First-principles data

Calculations on an O atom (neighbours Zn at 1.96 Å (which has 4 O), Zn at 1.98 Å (4 O), In at 2.05 Å (4 O); 2.93 Å from the defect) at an O vacancy (charge +2; the missing O was bonded to 1 In and 2 Zn; nearest metals Zn at 1.9 Å, Zn at 2.3 Å, In at 2.4 Å, Zn at 3.3 Å and In at 3.3 Å) in a-InGaZnO₄ cooled at a rate of 270 × 10¹² K/s with HSE06 on r2SCAN geometries (remark: such values missed their lab check; a learned potential made the glass; the sign means little, as η is near 1) yield a quadrupole coupling C_Q of ¹⁷O of 4.25 MHz and a field-gradient asymmetry η of 0.92.